Calculated properties

a regular Si atom (as a self-trapping site) near the interface of SiO2 on Si3N4 (5.4 Å into the amorphous Si3N4 from interface 1, at a site bonded to 4 N) was studied in TASK (remark: one site in one model; the glass itself may hold the carrier; the carrier is trapped on other atoms nearby; not converged with the cell's size; the same calculation in HSE06 missed its lab check), where its defect level (-1/-2) above EV of a-Si3N4 equals 3.71 eV.
Within TASK, vacant N site near the boundary between non-crystalline Al2O3 and non-crystalline Si3N4 (3.1 Å into the amorphous Si3N4 from interface 2, at a site bonded to 3 Si) (remark: one site in one model; one charge is only metastable; the glass itself may hold the carrier; the carrier is trapped on other atoms nearby; not converged with the cell's size; the same calculation in HSE06 missed its lab check) is found to have a defect level (+2/+1) above EV of a-Si3N4 of -0.59 eV.